HSE run on monoclinic ZrO₂, osmium on the zirconium site, charge -3, spin 1/2, about C1 symmetry, nucleus: Zr with 7 O at 2.10 to 2.25 Å, 2.9 Å from the atom with the most spin (remark: not checked against measurements; this charge is never the stable one) finished: quadrupole coupling eQVzz/h of ⁹¹Zr = -27.3 MHz, field-gradient asymmetry η = 0.35